GaAlAs2 [Pmn21], (100) surface, 6.1 Å film by r²SCAN → ionization potential 5.47 eV